Simulation summary

[r2SCAN+rVV10] CsSrVSe4 [P21/m]: occupation n_5p per Cs atom = 6.0, Cs 5p-band center vs. VBM (occupied states) = -7.84 eV, occupation n_3d per V atom = 3.8, V 3d-band center vs. VBM (occupied states) = -2.26 eV, occupation n_4p per Se atom = 4.8, Se 4p-band center vs. VBM (occupied states) = -1.90 eV
[r²SCAN] SrMg11Rh [C2/m]: occupation n_4d per Rh atom = 9.0, Rh 4d-band center vs. E_F (occupied states) = -1.99 eV
[r²SCAN] La8RuZn2 [C2/m]: occupation n_5d per La atom = 2.4, La 5d-band center vs. E_F (occupied states) = -1.18 eV, occupation n_4f per La atom = 0.1, La 4f-band center vs. E_F (occupied states) = -1.02 eV, occupation n_4d per Ru atom = 7.3, Ru 4d-band center vs. E_F (occupied states) = -2.09 eV
[r²SCAN] Dy2Pt9Ge3 [C2/c]: occupation n_4p per Ge atom = 2.8, Ge 4p-band center vs. E_F (occupied states) = -5.02 eV
[r²SCAN] La2Pt3CuP4 [P-4m2]: occupation n_3d per Cu atom = 9.7, Cu 3d-band center vs. E_F (occupied states) = -3.39 eV, occupation n_3p per P atom = 3.6, P 3p-band center vs. E_F (occupied states) = -4.63 eV
[r²SCAN] Cs2AgScF6 [Fm-3m]: occupation n_5p per Cs atom = 5.9, Cs 5p-band center vs. VBM (occupied states) = -6.47 eV, occupation n_4d per Ag atom = 10, Ag 4d-band center vs. VBM (occupied states) = -0.64 eV, occupation n_3d per Sc atom = 1.1, Sc 3d-band center vs. VBM (occupied states) = -3.95 eV
[r²SCAN] LiMnP [P4/nmm]: occupation n_3d per Mn atom = 5.6, Mn 3d-band center vs. VBM (occupied states) = -2.98 eV, occupation n_3p per P atom = 4.4, P 3p-band center vs. VBM (occupied states) = -3.14 eV
[r2SCAN+rVV10] Sc7BBr12 [R-3]: occupation n_3d per Sc atom = 1.7, Sc 3d-band center vs. VBM (occupied states) = -3.03 eV, occupation n_2p per B atom = 2.8, B 2p-band center vs. VBM (occupied states) = -1.94 eV, occupation n_4p per Br atom = 5.4, Br 4p-band center vs. VBM (occupied states) = -5.08 eV
[r2SCAN+rVV10] C10H12Br2CuN4O2 [P-1]: occupation n_3d per Cu atom = 9.4, Cu 3d-band center vs. VBM (occupied states) = -2.39 eV, occupation n_2p per C atom = 2.5, C 2p-band center vs. VBM (occupied states) = -5.93 eV, occupation n_2p per O atom = 4.1, O 2p-band center vs. VBM (occupied states) = -5.12 eV
[r²SCAN] USbS [P4/nmm]: occupation n_6d per U atom = 2.2, occupation n_5f per U atom = 3.2, U 5f-band center vs. E_F (occupied states) = -0.51 eV, occupation n_5s per Sb atom = 1.6, Sb 5s-band center vs. E_F (occupied states) = -9.62 eV, occupation n_5p per Sb atom = 3.2
[r²SCAN] Zn4Ga2Al3 [P3m1]: occupation n_3p per Al atom = 2.4, Al 3p-band center vs. E_F (occupied states) = -4.64 eV
[r²SCAN] Sc5AuGa2 [I4/mcm]: occupation n_3d per Sc atom = 1.8, Sc 3d-band center vs. E_F (occupied states) = -1.43 eV, occupation n_5d per Au atom = 9.5, Au 5d-band center vs. E_F (occupied states) = -5.01 eV, occupation n_4s per Ga atom = 1.2, Ga 4s-band center vs. E_F (occupied states) = -6.54 eV
[r2SCAN+rVV10] HgCdS2 [P3m1]: occupation n_5d per Hg atom = 10, Hg 5d-band center vs. VBM (occupied states) = -6.28 eV, occupation n_4d per Cd atom = 10, Cd 4d-band center vs. VBM (occupied states) = -7.91 eV, occupation n_3p per S atom = 5.1, S 3p-band center vs. VBM (occupied states) = -2.42 eV
[r2SCAN+rVV10] C4H12CaO10 [P-1]: occupation n_1s per H atom = 0.4, H 1s-band center vs. VBM (occupied states) = -6.53 eV, occupation n_2p per C atom = 2.2, C 2p-band center vs. VBM (occupied states) = -5.67 eV, occupation n_2p per O atom = 4.9, O 2p-band center vs. VBM (occupied states) = -3.52 eV
[r²SCAN] Y6Pt2Zn [Immm]: occupation n_4d per Y atom = 2.1, Y 4d-band center vs. E_F (occupied states) = -1.64 eV, occupation n_5d per Pt atom = 9.0, Pt 5d-band center vs. E_F (occupied states) = -3.83 eV, occupation n_3d per Zn atom = 9.9, Zn 3d-band center vs. E_F (occupied states) = -6.88 eV
[r2SCAN+U] Ca3V5O12 [C2/c]: occupation n_3d per V atom = 3.1, V 3d-band center vs. VBM (occupied states) = -3.75 eV, occupation n_2p per O atom = 5.0, O 2p-band center vs. VBM (occupied states) = -4.71 eV
[r²SCAN] La2Au3ZnSi4 [P-4m2]: occupation n_3d per Zn atom = 9.9, Zn 3d-band center vs. E_F (occupied states) = -7.82 eV, occupation n_3p per Si atom = 3.1, Si 3p-band center vs. E_F (occupied states) = -3.70 eV
[r²SCAN] Sc3Rh4Si4 [Immm]: occupation n_3d per Sc atom = 1.9, Sc 3d-band center vs. E_F (occupied states) = -2.27 eV, occupation n_4d per Rh atom = 8.4, Rh 4d-band center vs. E_F (occupied states) = -3.06 eV, occupation n_3p per Si atom = 2.9, Si 3p-band center vs. E_F (occupied states) = -3.59 eV
[r²SCAN] Mg7Ag12Ga [R3m]: occupation n_4d per Ag atom = 9.9, Ag 4d-band center vs. E_F (occupied states) = -5.26 eV, occupation n_4s per Ga atom = 1.5, Ga 4s-band center vs. E_F (occupied states) = -6.53 eV, occupation n_4p per Ga atom = 3.2, Ga 4p-band center vs. E_F (occupied states) = -3.06 eV
[r²SCAN] NaTlSiF6 [P312]: occupation n_6s per Tl atom = 1.9, Tl 6s-band center vs. VBM (occupied states) = -1.15 eV, occupation n_6p per Tl atom = 0.3, Tl 6p-band center vs. VBM (occupied states) = -3.25 eV, occupation n_3p per Si atom = 0.6, Si 3p-band center vs. VBM (occupied states) = -4.99 eV
[r2SCAN+rVV10] Pb2IBrF2 [P4mm]: occupation n_6s per Pb atom = 1.9, Pb 6s-band center vs. VBM (occupied states) = -6.27 eV, occupation n_6p per Pb atom = 1.0, Pb 6p-band center vs. VBM (occupied states) = -3.48 eV, occupation n_5p per I atom = 5.3, I 5p-band center vs. VBM (occupied states) = -1.07 eV
[r²SCAN] La2RhPt7Ge [Amm2]: occupation n_5d per Pt atom = 8.9, Pt 5d-band center vs. E_F (occupied states) = -3.34 eV, occupation n_4s per Ge atom = 1.3, Ge 4s-band center vs. E_F (occupied states) = -9.61 eV, occupation n_4p per Ge atom = 2.8, Ge 4p-band center vs. E_F (occupied states) = -3.97 eV
[r2SCAN+rVV10] Ac2RhBr [R-3m]: occupation n_4p per Br atom = 5.3, Br 4p-band center vs. E_F (occupied states) = -5.72 eV
[r²SCAN] Sr2InSn4 [P21/m]: occupation n_5s per In atom = 1.3, In 5s-band center vs. E_F (occupied states) = -5.38 eV, occupation n_5p per In atom = 2.2, In 5p-band center vs. E_F (occupied states) = -3.06 eV, occupation n_5s per Sn atom = 1.6, Sn 5s-band center vs. E_F (occupied states) = -7.12 eV